Simulation summary

With r²SCAN+rVV10, we obtain for a single layer of Ga₂S₃ adopting an α-In₂Se₃-type lattice (at +1% biaxial strain, uniform polarization reversal at fixed lattice, starting with the fourfold metal below and sixfold above, s is the path length over all atoms) (remark: not checked against measurements) a V(top vacuum) − V(bottom vacuum) at s = 0.31 Å of -1.52 V, a V(top vacuum) − V(bottom vacuum) at s = 0.6 Å of -1.39 V, a V(top vacuum) − V(bottom vacuum) at s = 0.91 Å of -1.12 V, a V(top vacuum) − V(bottom vacuum) at s = 1.2 Å of -0.87 V, a V(top vacuum) − V(bottom vacuum) at s = 1.52 Å of -0.54 V and a V(top vacuum) − V(bottom vacuum) at s = 1.81 Å of -0.26 V.